Relaxed structures from a DFT study of Fe on Zn's site at the Se core of the 30° Shockley partial in ZnSe (F-43m)

They can include metastable forms and reference structures, such as a clean host or a free molecule. Learned potentials proposed many of the starting structures, and made any amorphous part.

The defect in the dipole's cell (FeSe288Zn287, charge -2, net moment 4 μB), relaxed in r2SCAN:
576
Lattice="21.4935 -19.6491 0.9503 20.2659 19.6491 -1.1305 0 0 16.0278" pbc="T T T"
Se 11.009 9.365 -0.539
Zn 27.236 10.265 -0.52
Se 27.234 12.693 -0.481
Se 15.687 6.104 -0.382
Se 22.662 6.134 -0.351
Zn 24.955 6.978 -0.412
Se 17.988 9.38 -0.379
Se 24.935 9.418 -0.429
Zn 13.331 10.173 -0.44
Zn 20.3 10.208 -0.376
Se 13.36 12.646 -0.436
Se 20.314 12.662 -0.354
Zn 15.686 13.458 -0.363
Zn 22.628 13.501 -0.384
Zn 22.724 3.686 -0.27
Zn 17.997 6.922 -0.347
Se 22.664 15.949 -0.315
Zn 18.074 16.757 -0.269
Se 25.244 -0.423 -0.072
Zn 13.669 0.381 -0.05
Zn 20.611 0.407 -0.086
Zn 27.497 0.46 -0.091
Se 16.162 -3.693 0.146
Zn 18.45 -2.867 0.082
Zn 25.428 -2.882 0.119
Se 30.206 -3.636 0.234
Se 13.918 -6.969 0.333
Zn 30.19 -6.134 0.325
Zn 11.543 -2.867 0.291
Zn 9.288 -6.147 0.545
Se 9.27 -3.733 0.622
Zn 32.558 -2.92 0.572
Se 37.235 -3.726 0.66
Zn 4.72 -2.85 0.754
Se 39.692 -0.429 0.806
Se 4.788 -0.402 0.872
Se 32.773 -0.423 0.851
Zn 37.411 0.411 0.854
Zn 9.415 0.287 1.046
Zn 2.527 0.433 0.959
Se 37.581 2.862 1.057
Zn 5.119 3.678 1.19
Zn 33.08 3.795 1.2
Se 33.063 6.214 1.272
Zn 30.741 0.668 1.391
Se 9.819 2.761 1.356
Zn 7.519 6.893 1.392
Se 30.753 3.039 1.45
Se 12.166 6.038 1.531
Zn 28.409 7.036 1.459
Se 28.404 9.461 1.471
Zn 26.084 13.517 1.536
Zn 12.174 3.534 1.584
Se 26.128 6.165 1.588
Zn 14.479 6.878 1.609
Se 14.495 9.353 1.571
Se 21.466 9.396 1.625
Zn 16.812 10.179 1.622
Zn 23.771 10.233 1.581
Se 16.842 12.643 1.64
Se 23.774 12.675 1.609
Se 16.95 2.847 1.719
Se 23.897 2.859 1.742
Zn 19.247 3.666 1.742
Zn 26.162 3.726 1.661
Se 19.184 6.12 1.662
Zn 21.487 6.946 1.651
Zn 19.161 13.475 1.655
Se 19.213 15.932 1.726
Zn 21.537 16.778 1.703
Se 21.783 -0.419 1.932
Se 28.708 -0.412 1.936
Zn 17.135 0.397 1.908
Zn 24.066 0.413 1.915
Se 14.866 -0.428 1.958
Se 24.248 -16.764 2.105
Zn 19.636 -15.946 2.132
Se 19.626 -3.683 2.094
Se 26.636 -3.678 2.143
Zn 14.97 -2.869 2.136
Zn 21.928 -2.871 2.081
Se 19.7 -13.494 2.206
Se 26.658 -13.504 2.22
Zn 22.024 -12.672 2.186
Se 22.039 -10.215 2.208
Zn 17.412 -9.39 2.248
Zn 24.363 -9.408 2.223
Se 17.382 -6.948 2.228
Se 24.352 -6.946 2.188
Zn 26.676 -6.151 2.233
Zn 19.688 -6.132 2.177
Zn 28.964 -2.898 2.195
Zn 15.119 -12.642 2.292
Se 29.019 -10.269 2.312
Se 15.102 -10.21 2.33
Se 31.356 -6.965 2.348
Zn 12.747 -6.135 2.336
Se 12.701 -3.718 2.288
Zn 31.341 -9.451 2.399
Zn 10.456 -9.383 2.483
Se 10.443 -6.961 2.533
Zn 33.691 -6.188 2.513
Se 33.739 -3.71 2.578
Zn 8.133 -2.818 2.633
Se 5.829 -3.704 2.739
Zn 36.087 -2.908 2.667
Se 36.238 -0.438 2.845
Zn 40.853 0.418 2.821
Zn 6.02 0.373 2.867
Zn 33.987 0.456 2.876
Se 8.231 -0.458 2.972
Se 1.375 -0.413 2.954
Zn 36.472 3.714 3.073
Se 6.263 2.843 3.192
Se 34.15 2.889 3.183
Zn 31.906 7.029 3.293
Zn 8.665 3.504 3.374
Se 8.673 6.028 3.4
Se 29.586 6.242 3.449
Zn 29.555 3.829 3.469
Zn 10.989 6.871 3.512
Se 11.006 9.358 3.465
Zn 27.237 10.267 3.487
Se 27.236 12.695 3.526
Se 13.433 2.797 3.628
Se 15.688 6.101 3.623
Zn 24.955 6.979 3.595
Se 17.989 9.38 3.628
Se 24.936 9.42 3.578
Zn 13.328 10.17 3.565
Zn 20.301 10.209 3.631
Se 13.359 12.644 3.571
Zn 15.685 13.457 3.643
Zn 22.631 13.502 3.623
Se 27.333 2.892 3.669
Zn 15.726 3.636 3.698
Zn 22.724 3.686 3.738
Se 22.663 6.134 3.657
Zn 17.998 6.921 3.658
Se 20.316 12.663 3.654
Se 22.669 15.95 3.694
Zn 18.074 16.757 3.738
Se 20.436 2.854 3.759
Se 11.441 -0.51 3.859
Se 18.318 -0.417 3.929
Se 25.245 -0.423 3.935
Zn 20.602 0.406 3.917
Zn 27.497 0.461 3.915
Zn 13.651 0.325 3.972
Se 20.768 -16.776 4.127
Zn 23.102 -15.947 4.111
Se 16.151 -3.685 4.148
Se 23.116 -3.683 4.097
Zn 18.441 -2.865 4.086
Zn 25.429 -2.883 4.126
Se 23.17 -13.488 4.187
Zn 18.563 -12.665 4.218
Zn 25.505 -12.683 4.217
Se 18.565 -10.217 4.245
Se 25.527 -10.217 4.232
Zn 20.881 -9.4 4.212
Se 20.859 -6.948 4.183
Zn 16.209 -6.125 4.231
Zn 23.174 -6.141 4.184
Se 30.206 -3.634 4.241
Se 16.245 -13.491 4.283
Zn 13.939 -9.389 4.341
Zn 27.861 -9.425 4.297
Se 13.912 -6.959 4.334
Se 27.864 -6.947 4.251
Zn 30.19 -6.133 4.332
Zn 11.562 -2.843 4.329
Se 11.623 -10.195 4.47
Zn 9.285 -6.125 4.556
Se 9.269 -3.716 4.619
Zn 32.558 -2.919 4.58
Se 37.235 -3.726 4.667
Zn 4.725 -2.847 4.763
Se 39.692 -0.429 4.814
Se 4.811 -0.399 4.882
Se 32.772 -0.423 4.858
Zn 37.412 0.411 4.861
Zn 2.544 0.43 4.965
Se 37.582 2.862 5.064
Zn 5.11 3.683 5.18
Zn 33.079 3.796 5.207
Se 33.063 6.215 5.278
Zn 30.745 0.668 5.416
Se 9.898 2.765 5.432
Zn 7.513 6.91 5.368
Se 30.753 3.039 5.457
Se 12.185 6.083 5.538
Zn 28.409 7.037 5.466
Se 28.404 9.462 5.478
Zn 26.092 13.524 5.542
Zn 12.206 3.604 5.582
Se 26.129 6.165 5.595
Zn 14.501 6.899 5.614
Se 14.503 9.368 5.578
Se 21.468 9.399 5.633
Zn 16.819 10.187 5.628
Zn 23.774 10.238 5.588
Se 16.845 12.65 5.646
Se 23.78 12.682 5.617
Se 16.95 2.849 5.724
Se 23.897 2.86 5.749
Zn 19.247 3.669 5.749
Zn 26.163 3.726 5.668
Se 19.185 6.123 5.67
Zn 21.488 6.949 5.658
Zn 19.164 13.478 5.662
Se 19.215 15.935 5.732
Zn 21.539 16.781 5.71
Zn 10.273 0.281 5.77
Se 21.783 -0.419 5.934
Se 28.707 -0.412 5.944
Zn 17.148 0.401 5.923
Zn 24.065 0.413 5.919
Se 14.881 -0.43 5.983
Se 24.245 -16.765 6.111
Zn 19.638 -15.946 6.139
Se 19.625 -3.683 6.097
Zn 21.926 -2.87 6.086
Se 19.701 -13.494 6.214
Se 26.656 -13.5 6.22
Zn 22.025 -12.672 6.195
Se 22.04 -10.216 6.216
Zn 24.364 -9.408 6.231
Se 17.381 -6.947 6.231
Se 24.352 -6.946 6.196
Zn 26.676 -6.152 6.243
Zn 19.687 -6.131 6.182
Se 26.636 -3.679 6.151
Zn 14.981 -2.868 6.155
Zn 28.964 -2.897 6.202
Zn 15.119 -12.641 6.298
Se 29.018 -10.258 6.31
Se 15.101 -10.208 6.333
Zn 17.412 -9.389 6.253
Se 12.714 -3.727 6.307
Zn 31.343 -9.451 6.404
Se 31.357 -6.965 6.354
Zn 12.75 -6.146 6.351
Zn 10.456 -9.384 6.49
Se 10.443 -6.961 6.538
Zn 33.692 -6.188 6.519
Se 33.74 -3.71 6.585
Se 5.845 -3.691 6.747
Zn 36.087 -2.908 6.674
Zn 8.165 -2.849 6.656
Zn 40.858 0.419 6.826
Se 8.217 -0.431 6.924
Se 36.238 -0.438 6.851
Zn 5.984 0.449 6.879
Zn 33.987 0.456 6.882
Se 1.38 -0.41 6.959
Zn 36.472 3.715 7.079
Se 6.274 2.889 7.189
Se 34.151 2.889 7.189
Zn 31.906 7.029 7.3
Zn 8.672 3.625 7.361
Se 8.666 6.103 7.394
Zn 29.555 3.829 7.477
Se 29.586 6.242 7.456
Zn 11.002 6.884 7.527
Se 11.01 9.369 7.475
Zn 27.238 10.27 7.494
Se 27.237 12.699 7.534
Se 13.446 2.829 7.634
Se 15.692 6.109 7.633
Zn 24.957 6.981 7.602
Se 17.991 9.384 7.635
Se 24.938 9.422 7.585
Zn 13.332 10.176 7.574
Zn 20.303 10.212 7.638
Se 13.361 12.649 7.578
Zn 22.633 13.505 7.63
Se 27.333 2.892 7.676
Zn 15.749 3.649 7.712
Zn 22.725 3.688 7.744
Se 22.664 6.136 7.663
Zn 18.002 6.926 7.667
Se 20.318 12.665 7.66
Zn 15.687 13.459 7.65
Se 22.673 15.953 7.7
Zn 18.075 16.758 7.744
Se 20.438 2.856 7.765
Se 11.455 -0.459 7.94
Se 18.334 -0.419 7.936
Se 25.244 -0.422 7.941
Zn 20.614 0.408 7.925
Zn 27.496 0.461 7.922
Zn 13.698 0.393 7.977
Se 20.77 -16.776 8.134
Zn 23.104 -15.947 8.119
Se 23.114 -3.682 8.103
Zn 18.45 -2.866 8.094
Zn 25.427 -2.882 8.132
Se 23.173 -13.488 8.194
Zn 18.562 -12.664 8.225
Zn 25.51 -12.686 8.225
Se 25.528 -10.219 8.239
Zn 20.88 -9.399 8.219
Se 20.858 -6.946 8.189
Zn 16.214 -6.131 8.238
Zn 23.173 -6.14 8.19
Se 16.162 -3.692 8.157
Se 30.206 -3.635 8.248
Se 16.244 -13.49 8.289
Se 18.565 -10.216 8.252
Zn 13.941 -9.396 8.348
Zn 27.863 -9.432 8.307
Se 13.918 -6.968 8.342
Se 27.865 -6.952 8.259
Zn 30.19 -6.134 8.338
Zn 11.546 -2.859 8.308
Se 11.623 -10.195 8.477
Zn 9.29 -6.136 8.562
Se 9.272 -3.719 8.641
Zn 32.558 -2.919 8.586
Se 37.236 -3.725 8.674
Zn 4.729 -2.844 8.768
Se 39.693 -0.428 8.819
Se 4.82 -0.395 8.883
Se 32.772 -0.423 8.864
Zn 37.412 0.412 8.868
Zn 2.55 0.431 8.971
Zn 9.403 0.292 9.077
Se 37.582 2.863 9.071
Zn 5.119 3.681 9.201
Zn 33.08 3.795 9.214
Se 33.064 6.214 9.285
Zn 30.74 0.668 9.405
Se 9.814 2.77 9.375
Zn 7.517 6.903 9.403
Se 30.753 3.039 9.464
Se 12.166 6.041 9.546
Zn 28.41 7.037 9.473
Se 28.405 9.463 9.485
Zn 12.172 3.535 9.598
Se 26.129 6.166 9.602
Zn 14.48 6.88 9.623
Se 14.496 9.355 9.585
Se 21.468 9.399 9.64
Zn 16.813 10.181 9.636
Zn 23.774 10.237 9.596
Se 23.778 12.68 9.624
Zn 26.089 13.524 9.551
Se 16.956 2.85 9.735
Zn 26.163 3.727 9.675
Se 19.187 6.123 9.677
Zn 21.49 6.949 9.666
Se 16.843 12.645 9.653
Zn 19.162 13.476 9.669
Se 19.214 15.933 9.739
Zn 21.539 16.779 9.715
Se 23.898 2.86 9.756
Zn 19.252 3.67 9.757
Se 21.784 -0.418 9.944
Se 28.707 -0.412 9.95
Zn 17.157 0.401 9.923
Zn 24.066 0.413 9.928
Se 14.892 -0.427 9.975
Se 24.251 -16.764 10.117
Zn 19.637 -15.946 10.145
Se 19.627 -3.682 10.107
Zn 21.928 -2.87 10.094
Se 19.7 -13.493 10.22
Se 26.658 -13.501 10.232
Zn 22.024 -12.672 10.2
Se 22.04 -10.215 10.222
Zn 24.363 -9.408 10.237
Se 17.382 -6.948 10.241
Se 24.352 -6.946 10.202
Zn 26.676 -6.15 10.247
Zn 19.688 -6.131 10.19
Se 26.636 -3.678 10.156
Zn 14.976 -2.869 10.151
Zn 28.964 -2.897 10.209
Zn 15.12 -12.643 10.305
Se 29.019 -10.261 10.325
Se 15.102 -10.21 10.341
Zn 17.413 -9.39 10.261
Zn 12.751 -6.139 10.348
Se 12.708 -3.722 10.298
Zn 31.341 -9.448 10.413
Se 31.357 -6.963 10.362
Zn 10.457 -9.382 10.497
Se 10.445 -6.959 10.547
Zn 33.692 -6.187 10.527
Se 33.74 -3.709 10.592
Zn 36.087 -2.907 10.681
Zn 8.146 -2.807 10.662
Se 5.839 -3.695 10.755
Zn 40.857 0.419 10.831
Se 36.238 -0.437 10.857
Zn 6.033 0.38 10.894
Zn 33.987 0.457 10.889
Se 1.379 -0.411 10.96
Se 8.253 -0.442 11.028
Zn 36.472 3.715 11.087
Se 6.26 2.851 11.204
Se 34.151 2.889 11.196
Zn 31.906 7.027 11.306
Zn 8.659 3.523 11.393
Se 8.669 6.043 11.41
Zn 29.555 3.828 11.483
Se 29.586 6.241 11.463
Zn 10.989 6.873 11.527
Se 11.007 9.36 11.479
Zn 27.238 10.268 11.501
Se 27.237 12.696 11.54
Se 13.433 2.8 11.642
Se 15.688 6.102 11.637
Zn 24.956 6.98 11.609
Se 17.989 9.381 11.642
Se 24.937 9.42 11.592
Zn 13.329 10.171 11.58
Zn 20.301 10.209 11.645
Se 13.359 12.645 11.584
Zn 22.63 13.503 11.636
Se 27.333 2.892 11.683
Zn 15.727 3.638 11.713
Se 22.664 6.135 11.671
Zn 17.998 6.922 11.672
Se 20.316 12.663 11.667
Zn 15.685 13.457 11.656
Se 22.667 15.95 11.708
Se 20.438 2.855 11.774
Zn 22.726 3.687 11.752
Zn 18.073 16.758 11.75
Se 11.489 -0.525 11.877
Se 18.327 -0.417 11.947
Se 25.245 -0.423 11.949
Zn 20.609 0.407 11.933
Zn 27.497 0.46 11.929
Zn 13.686 0.337 11.985
Se 20.769 -16.776 12.14
Zn 23.103 -15.947 12.123
Se 23.116 -3.683 12.111
Zn 18.445 -2.865 12.101
Zn 25.429 -2.883 12.14
Se 23.171 -13.488 12.2
Zn 18.563 -12.665 12.232
Zn 25.505 -12.682 12.231
Se 25.527 -10.216 12.246
Zn 20.881 -9.4 12.226
Se 20.859 -6.947 12.197
Zn 16.211 -6.127 12.245
Zn 23.174 -6.141 12.198
Se 16.155 -3.687 12.161
Se 16.245 -13.49 12.297
Se 18.565 -10.217 12.259
Zn 27.86 -9.423 12.312
Se 13.915 -6.963 12.346
Se 27.863 -6.945 12.266
Zn 30.19 -6.132 12.346
Se 30.206 -3.634 12.255
Zn 11.576 -2.86 12.346
Zn 13.941 -9.393 12.354
Se 11.624 -10.196 12.483
Zn 9.287 -6.127 12.571
Se 9.277 -3.716 12.64
Zn 32.558 -2.919 12.594
Se 37.235 -3.726 12.68
Zn 4.722 -2.847 12.776
Se 39.692 -0.429 12.824
Se 4.803 -0.398 12.894
Se 32.772 -0.423 12.872
Zn 37.411 0.412 12.874
Zn 2.536 0.431 12.977
Se 37.582 2.863 13.078
Zn 5.107 3.683 13.195
Zn 33.08 3.796 13.221
Se 33.063 6.215 13.292
Zn 30.745 0.668 13.43
Se 9.873 2.746 13.424
Zn 7.512 6.912 13.383
Se 30.753 3.039 13.471
Se 12.178 6.069 13.549
Zn 28.409 7.035 13.479
Se 28.404 9.46 13.492
Zn 12.184 3.582 13.597
Se 26.128 6.164 13.608
Zn 14.493 6.891 13.628
Se 14.5 9.363 13.592
Se 21.466 9.398 13.646
Zn 16.816 10.184 13.642
Zn 23.772 10.235 13.602
Se 23.777 12.679 13.631
Zn 26.088 13.519 13.556
Fe 10.184 0.246 13.729
Se 16.949 2.848 13.738
Zn 26.163 3.726 13.682
Se 19.183 6.122 13.683
Zn 21.487 6.948 13.672
Se 16.843 12.647 13.66
Zn 19.161 13.476 13.675
Se 19.211 15.933 13.746
Zn 21.534 16.78 13.723
Se 23.898 2.859 13.764
Zn 19.246 3.668 13.763
Zn 17.154 0.401 13.94
Zn 24.066 0.412 13.935
Se 14.89 -0.432 14.001
Se 21.784 -0.419 13.951
Se 28.707 -0.412 13.958
Se 24.243 -16.764 14.125
Se 19.625 -3.683 14.112
Zn 21.927 -2.871 14.101
Zn 19.638 -15.946 14.152
Se 19.701 -13.493 14.228
Se 26.655 -13.5 14.235
Zn 22.025 -12.672 14.208
Se 22.04 -10.216 14.23
Zn 24.364 -9.409 14.246
Se 17.381 -6.948 14.246
Se 24.352 -6.947 14.21
Zn 19.687 -6.131 14.197
Se 26.636 -3.679 14.165
Zn 14.986 -2.871 14.168
Zn 28.964 -2.898 14.217
Zn 15.119 -12.642 14.312
Se 29.017 -10.257 14.325
Se 15.101 -10.209 14.348
Zn 17.412 -9.39 14.267
Zn 26.676 -6.152 14.258
Se 12.722 -3.74 14.324
Zn 31.343 -9.451 14.419
Se 31.357 -6.965 14.369
Zn 12.754 -6.157 14.364
Zn 10.457 -9.389 14.503
Se 10.445 -6.967 14.55
Zn 33.692 -6.188 14.533
Se 33.74 -3.71 14.599
Zn 8.155 -2.861 14.674
Zn 36.087 -2.908 14.688
Se 5.836 -3.697 14.761
Zn 40.851 0.419 14.839
Se 36.239 -0.438 14.865
Zn 5.944 0.45 14.905
Zn 33.988 0.456 14.897
Se 1.371 -0.411 14.969
Se 8.167 -0.443 14.956
Zn 36.472 3.715 15.093
Se 6.269 2.885 15.204
Se 34.151 2.889 15.203
Zn 31.906 7.027 15.314
Zn 8.674 3.615 15.368
Se 8.664 6.095 15.406
Zn 29.555 3.828 15.491
Se 29.586 6.241 15.47
Zn 11 6.878 15.538
Se 13.435 2.82 15.643
Se 27.333 2.892 15.69
Zn 15.738 3.642 15.723
Se 20.436 2.855 15.779
Se 11.431 -0.484 15.892
Se 18.331 -0.42 15.957
Se 20.768 -16.776 16.149
Zn 23.102 -15.946 16.134
Se 23.115 -3.682 16.118
Se 23.173 -13.488 16.208
Zn 18.562 -12.665 16.239
Zn 25.51 -12.687 16.241
Zn 20.88 -9.4 16.233
Se 20.858 -6.947 16.204
Zn 23.172 -6.14 16.204
Se 16.244 -13.49 16.304
Se 18.564 -10.216 16.266
Se 25.528 -10.22 16.254
Zn 27.864 -9.434 16.324
Se 27.865 -6.953 16.274
Zn 16.214 -6.131 16.253
Zn 13.941 -9.397 16.364
Se 11.623 -10.196 16.492
